slab model of the orthorhombic Pca21 HfO₂ (111) surface (free-standing, 5 cation layers), polar axis c, with 2 H2O taken up on each face per 45 Å² cell
functional: PBEsol on r2SCAN+rVV10 geometries
remark: not checked against measurements; includes the effect of the field from its faces' net charge
surface excess energy per unit area relative to the parent crystal and gaseous H₂O at 0 K, averaged over both sides: 0.432 J/m2
energy measured from the monoclinic (P21/c) bulk and a reservoir of free H₂O at 0 K: 181.0 meV per cation

slab model of the orthorhombic Pca21 ZrO₂ (001) surface (free-standing, 4 cation layers), polar axis c, bare, faces named by its polarization as cut
functional: r2SCAN on r2SCAN+rVV10 geometries
remark: not checked against measurements; the film left that phase as it relaxed, and what it became depends on the search
surface excess energy per unit area relative to the parent crystal, averaged over both sides: 1.449 J/m2
energy above the bulk monoclinic (P21/c) polymorph: 653.7 meV per cation
vacuum level on the side the polarization points toward minus that on the opposite side: 0.00 eV

slab model of the orthorhombic Pca21 Hf₀.₅Zr₀.₅O₂ (001) surface (free-standing, 6 cation layers), polar axis c, Hf and Zr in alternate planes, with 2 NH3 taken up on each face per 26 Å² cell, faces named by its polarization as cut
functional: LDA on r2SCAN+rVV10 geometries
remark: not checked against measurements; the film left that phase as it relaxed, and what it became depends on the search
surface excess energy per unit area relative to the parent crystal and gaseous NH₃ at 0 K, averaged over both sides: 0.088 J/m2
energy measured from the monoclinic (P21/c) bulk and a reservoir of free NH₃ at 0 K: 68.0 meV per cation